Simulation summary

rhombohedral germanium telluride, (11-20) slab, d_slab = 16.6 Å
functional: HSE06@PBE
calculated bandgap energy: 0.89 eV
experiment: bulk GeTe (R3m): optical gap = 0.8 eV (crystalline, approximate absorption edge, probably Burstein-shifted above the true gap)

GaInAsSb in R3m, (11-20) slab, d_slab = 4.3 Å
functional: DFT (PBEsol)
calculated bandgap energy: 1.20 eV

Ti2N2O in Cmc21, (010) slab, d_slab = 6.0 Å
functional: DFT (PBEsol)
calculated bandgap energy: 2.17 eV

AsSbSe2Te in R3m, sheet, N = 2 layers
functional: HSE06@PBE
calculated bandgap energy: 0.73 eV

hexagonal-diamond germanium, (11-20) slab, 16.2 Å film with H-terminated surfaces
functional: RPBE
calculated bandgap energy: 0.63 eV

bismuth, (11-20) film, ca. 9 Å thick, outermost bismuth exchanged for tin
functional: DFT (PBEsol)
calculated bandgap energy: 0.00 eV

BaCaNb2O6 in P4/mmm
functional: MS2
calculated bandgap energy: 0.00 eV

HgMg3S2Se2 in P3m1
functional: r²SCAN+D3(BJ)
calculated bandgap energy: 1.54 eV

Cd2SSe in P4/mmm, (110) surface, 11.1 Å film
functional: DFT (PBEsol)
calculated bandgap energy: 0.00 eV

In2AlAsN2 in Cm
functional: DFT (PBE)
calculated bandgap energy: 0.00 eV

GaAl2As3 in Imm2, (010) slab, d_slab = 6.0 Å
functional: HSE06@PBE
calculated bandgap energy: 0.85 eV

Sn2SSe3 in Pc, sheet, 1 layer
functional: HSE06@PBE
calculated bandgap energy: 1.62 eV